We ran r2SCAN on interstitial O in an amorphous SiO₂ stack with Mo(110) electrodes on both sides and 1.8 extra O per nm² (7.3 Å from the electrode's outermost atomic layer at interface 1, in the amorphous SiO₂, 8.9×10¹³ cm⁻²) (remark: one site in one model; includes another atom's leaving its site; only metastable here) and found that its d(O–Si), shortest bond of the O atom is 1.6 Å.